{"formula": "CoIr2NiSi4", "sg": "Pm", "case": "-1.5% biaxial strain parallel to (001)", "xc": "DFT-LDA", "average DOS within approximately ±0.2 eV of the Fermi level [states/eV per atom]": 0.301}